At the HSE12s level, Ir5 Ni1 in P4/mmm shows an average DOS within approximately ±0.4 eV of the Fermi level of 0.671 states/eV per atom.
At the PBEsol level, Cu1 Hf1 Sc2 in P4/mmm (-0.5% strain applied along the [001] axis) shows an average DOS within approximately ±0.2 eV of the Fermi level of 1.026 states/eV per atom, a Fermi-surface average of v_F of 2.779 10⁵ m/s, an energy relative to the unstrained structure of 0.191 meV/atom and a uniaxial stress σ (positive in tension) of -0.397 GPa.
At the PBEsol level, As2 Lu1 O8 Sc1 in I-4m2 (+4.5% shear deformation between [001] and [100]) shows a lowest zone-center optical phonon frequency (negative if imaginary) of 82.22 cm-1, a one-third of the trace of the high-frequency dielectric tensor of 3.977 and a zero-frequency electronic refractive index (directional average) of 1.994.
In the lab, unstrained MgBi2O6 (P42/mnm) shows an optical gap of 1.8 eV (diffuse reflectance). According to AM05, MgBi2O6 in P42/mnm (+0.5% biaxial strain in the (001) plane) (remark: doubtful: the k-points may have missed a band edge, or a crossing of bands) has a computed band-gap energy of 0.18 eV.
At the PBEsol level, La2Pd2PBiO2 in P4mm shows a formation enthalpy of -1.87 eV atom⁻¹.
According to HSE06, Al3 Pd2 Y1 in P6/mmm (-1.5% (10-10) biaxial strain) (remark: without LO-TO splitting) has a maximum zone-center phonon frequency (no LO-TO splitting) of 457 cm-1.
According to r2SCAN+SOC, Al1 Ta1 V1 in Imma has a computed band-gap energy of 0.00 eV.
At the r2SCAN level, As1 Ir2 Sb1 Se2 in P2₁ (-2.25% strain applied along the [001] axis) (remark: without LO-TO splitting) shows a maximum zone-center phonon frequency (no LO-TO splitting) of 269 cm-1.
According to PET-MAD-S 1.6 (machine-learned potential), Hg3Cd3SeTe5 in P3m1 has a lowest zone-center optical phonon frequency (negative if imaginary) of 13.66 cm-1, a directionally averaged lattice thermal conductivity κ_L at 300 K of 1.155 W m⁻¹ K⁻¹, a phonon thermal conductivity κ_ph in the plane normal to c at 300 K of 1.157 W m⁻¹ K⁻¹, a lattice thermal conductivity κ_L along c at 300 K of 1.152 W m⁻¹ K⁻¹ and a κ_l,avg (300 K, no isotope scattering) of 1.160 W m⁻¹ K⁻¹.
According to rSCAN, HfZrO4 in P21/c has a computed band-gap energy of 4.20 eV.
According to r2SCAN, Ba3 In2 O6 in I4/mmm (+3% shear deformation between [110] and [001]) has an energy relative to the unstrained structure of 2.001 meV/atom and a shearing stress of 1.228 GPa.
At the r2SCAN level, NaAgS in P4/nmm shows a computed band-gap energy of 0.78 eV.
At the LDA level, Ge1 Si1 Sn2 in P-6m2 shows a volume per atom of 26.5 Å³ per atom.
According to HSE06, Ca2 O6 W1 Zn1 in I4/m has a volume per atom of 11.8 Å³ per atom.
According to r2SCAN+D3(BJ), S4 Te1 Zn5 in I-4m2 has an electron effective mass m* of 0.19 mₑ.
At the PBEsol level, Au1 I4 Rb5 in I4/mmm (+1% (001) biaxial strain) (remark: without LO-TO splitting) shows a maximum zone-center phonon frequency (no LO-TO splitting) of 91 cm-1.
At the HSE06 level, Cu1 Mo1 Ni1 in P-6m2 shows a lowest zone-center optical phonon frequency (negative if imaginary) of 103.8 cm-1.
At the HSE06 level, La4 N2 S3 in C2/c (ε = +3% along [010], all other strain components zero) shows a computed band-gap energy of 2.61 eV.
At the GAM level, Cu2GaZn3 in P-4m2 (on the lattice of Cu2GaAl3) shows an average DOS within approximately ±0.2 eV of the Fermi level of 0.343 states/eV per atom.
At the PBEsol level, Hg2 Mg1 S1 Se2 in P3m1 (remark: without LO-TO splitting) shows a maximum zone-center phonon frequency (no LO-TO splitting) of 231 cm-1.
According to HSE06, Ag1 Au2 In2 Ni1 in C2 (remark: without LO-TO splitting) has a maximum zone-center phonon frequency (no LO-TO splitting) of 219 cm-1.
At the LDA level, Ga4 Hg1 P4 Te1 in R3m shows a volume per atom of 22.0 Å³ per atom.
At the RS-DDH level, Cs1 Mg2 Na1 P2 in P4mm shows a computed band-gap energy of 2.06 eV.
At the r2SCAN level, Au1 Ni1 Ta2 in P4mm shows a volume per atom of 15.9 Å³ per atom.